Within WC, Al6Cu6Lu (Immm, #71) is found to have a calculated bandgap energy of 0.0 eV.